Calculated properties

Calculations on the reaction CoCp(CO)2 → Co(C5H5)(CO)* + CO* (CoCp(CO)2 = dicarbonyl(cyclopentadienyl)cobalt) at a full inhibitor layer of butanethiol (bound by BuSH → C4H9S* + ½ H2; 5.7 per nm²) on bare (0001) face of ruthenium (supercell area of 1.57 nm²) with r2SCAN+rVV10 (remark: a spectator ligand has slipped on or left its metal; the inhibitors move aside, over an unknown barrier) yield a length of the reacting Co–C bond in the transition-state structure of 2.04 angstrom, a length of the reacting Co–Ru bond in the transition-state structure of 2.43 angstrom and a length of the reacting C–Ru bond in the transition-state structure of 2.04 angstrom.